Y2Si2O7 (space group P21/m), +1% biaxial strain in the (010) plane by r2SCAN → CBM effective mass 0.49 mₑ
Pb2HgS2Cl2 (space group C2/m), +1% biaxial strain in the (001) plane by r2SCAN → CBM effective mass 0.55 mₑ